Within transition-state theory on HSE06-D3(BJ)//r2SCAN+rVV10 with a ωB97M-V cluster correction, the etch step (*O)3Si(CH3) + H2O(g) → (*O)3Si(OH) + CH4(g) (H2O replacing CH3) on α-cristobalite SiO2(101) with 4.9 Si-CH3 per nm² (supercell cross-section 1.63 nm²) (remark: r2SCAN+rVV10 missed its lab check on barriers) is found to have a log10 of the rate of crossing the barrier in s⁻¹ (from the gas at 1 Torr, per free site, 25 °C) of -33.5, a log10 of the rate of crossing the barrier in s⁻¹ (from the gas at 1 Torr, per free site, 250 °C) of -18.3, a log10 of the rate of crossing the barrier in s⁻¹ (from the gas at 1 Torr, per free site, 600 °C) of -10.2, a log10 of the rate constant of crossing the barrier in s⁻¹ (from the adsorbed state, 25 °C) of -27.9, a log10 of the rate constant of crossing the barrier in s⁻¹ (from the adsorbed state, 250 °C) of -11.0 and a log10 of the rate constant of crossing the barrier in s⁻¹ (from the adsorbed state, 600 °C) of -2.0.
Within transition-state theory on HSE06-D3(BJ)//r2SCAN+rVV10, the reaction SiH4(g) + Cl* → SiH3* + HCl(g) (exchange with a surface group; the two bonds swap partners) at a surface Si atom on Si(110) surface covered with adsorbed chlorine (periodic surface cell, 1.25 nm²) (remark: not checked against measurements; includes the strain of a crowded layer) is found to have a log10 of the rate of crossing the barrier in s⁻¹ (from the gas at 1 Torr, per free site, 400 °C) of -22.7, a log10 of the rate of crossing the barrier in s⁻¹ (from the gas at 1 Torr, per free site, 600 °C) of -16.8, a log10 of the rate of crossing the barrier in s⁻¹ (from the gas at 1 Torr, per free site, 800 °C) of -13.1, a log10 of the rate of crossing the barrier in s⁻¹ (from the gas at 1 Torr, per free site, 1000 °C) of -10.5 and a log10 of the rate constant of crossing the barrier in s⁻¹ (from the adsorbed state, 400 °C) of -15.8.